DFT (r2SCAN) predicts that Y$_{3}$SiS$_{2}$ (Immm) has a bulk modulus of 84 GPa.
DFT (r2SCAN) gives Sr2Cu3SnGe4 (P-4m2) a unscreened plasma energy of free electrons of 4.24 eV, a least unscreened plasma energy over polarisations of 1.81 eV, a lowest plasmon of 13.74 eV, a sunlight absorbed by an opaque piece of 43 %, a daylight through a 10 nm film of 25 % and a width of hyperbolic range of 0.00 eV.
r2SCAN+U gives HgNi2F6 (P-31m) a volume of 12.9 Å³ per atom.
r2SCAN + spin-orbit coupling gives V$_{3}$Mn (R$\bar{3}$m) a magnetic anisotropy constant of 0.65 MJ/m³ and a magnetic anisotropy energy of 0.070 meV per magnetic atom.
r2SCAN+U gives CuNiPdO$_{4}$ (Imma) an energy of formation of -0.82 eV per atom.
DFT (r2SCAN) gives Y$_{4}$Mg$_{3}$Ir$_{2}$ (P2/m) an absorption of a small sphere in water (400 to 700 nm) of 23 μm²/μm³ and an absorption of a small sphere in water (700 to 1350 nm) of 6.4 μm²/μm³.
DFT (r2SCAN) predicts that CaPdSi$_{2}$ (Cmcm) has an interband ε2 (3 eV) of 11 and an interband ε2 (5 eV) of 6.7.
DFT (r2SCAN) predicts that Rh$_{2}$SnTe (P2$_{1}$/c) has a bulk modulus of 132 GPa.
DFT (r2SCAN) predicts that Na5LaMo4O16 (I41/a) has a bulk over shear modulus of 2.44, a longitudinal sound speed of 4.54 km/s, a transverse sound speed of 2.34 km/s, a mean sound speed of 2.62 km/s, a Debye temperature of 317 K and a minimum lattice thermal conductivity of 0.85 W/(m K).
DFT (r2SCAN) gives Pd$_{9}$Al$_{2}$Sb (P4/mmm) an interband ε2 (3 eV) of 13 and an interband ε2 (5 eV) of 5.6.
r2SCAN+rVV10 gives MgGeTe2 (R-3m) a mean Bader basin volume (Mg) of 7.0 Å³, a mean Bader basin volume (Ge) of 19.7 Å³ and a mean Bader basin volume (Te) of 39.6 Å³.
DFT (r2SCAN) gives Sc4AuSnN (Cmcm) a colour CIELAB (L*) of 75, a colour CIELAB (a*) of -5, a colour CIELAB (b*) of 4 and a colour CIELAB (C*) of 7.
r2SCAN+rVV10 predicts that Sc$_{3}$Te$_{2}$Se$_{2}$ (C2/m) has a states at the Fermi level of 0.41 per eV per atom.
DFT (r2SCAN) predicts that Y$_{6}$C$_{3}$Cl$_{5}$ (C2/m) has an interband ε2 (0.5 eV) of 2.0, an interband ε2 (0.75 eV) of 0.62, an interband ε2 (1 eV) of 0.44, an interband ε2 (1.25 eV) of 0.15, an interband ε2 (1.5 eV) of 1.5 and an interband ε2 (2 eV) of 4.6.
DFT (r2SCAN) predicts that KMnN2 (Cmce) has an energy of formation of -0.37 eV per atom.
DFT (r2SCAN) gives PaCr$_{2}$B$_{6}$ (Immm) a states at the Fermi level per eV per atom of its element (Pa 6d) of 0.17, a states at the Fermi level per eV per atom of its element (Pa 5f) of 0.93, a states at the Fermi level per eV per atom of its element (Cr 3d) of 1.14 and a states at the Fermi level per eV per atom of its element (B 2p) of 0.084.
DFT (r2SCAN) gives Nd$_{2}$MoO$_{4}$(SeO$_{3}$)$_{2}$ (P$\bar{1}$) an elastic constant (C11) of 132 GPa, an elastic constant (C12) of 48.2 GPa, an elastic constant (C13) of 58.3 GPa, an elastic constant (C22) of 114 GPa, an elastic constant (C23) of 49.1 GPa and an elastic constant (C33) of 104 GPa.
DFT (r2SCAN) gives Cu5Au4Al (P-1) a unscreened plasma energy of free electrons of 7.42 eV, a least unscreened plasma energy over polarisations of 6.96 eV, a plasmonic quality −ε1/ε2 at 633 nm of 2.0, a sunlight absorbed by an opaque piece of 21 %, a daylight through a 10 nm film of 44 % and a width of hyperbolic range of 0.00 eV.
r2SCAN+rVV10 predicts that CH$_{3}$N$_{4}$NaO$_{2}$ (P2$_{1}$/c) has a distance to the next valence band of 0.00 eV.
DFT (r2SCAN) gives NaNbSe$_{2}$ (P6$_{3}$/mmc) a mean Bader charge (Na) of 0.84 e, a mean Bader charge (Nb) of 1.37 e and a mean Bader charge (Se) of -1.11 e.
DFT (r2SCAN) predicts that CaPbLa2O6 (R3) has a volume of 15.5 Å³ per atom.
DFT (r2SCAN) predicts that BaAg$_{3}$Zn (P6$_{3}$/mmc) has a nearest neighbours (Ag–Zn) of 2.69 Å and a nearest neighbours (Ba–Ag) of 3.38 Å.
DFT (r2SCAN) predicts that WIr$_{2}$ (Pnma) has a field gradient Vzz (W) of 5.65 ×10²¹ V/m² and a field gradient's asymmetry (W) of 0.77.
DFT (r2SCAN) predicts that K3Zn2O4 (C2/c) has a nearest neighbours (Zn–O) of 1.93 Å and a nearest neighbours (K–O) of 2.65 Å.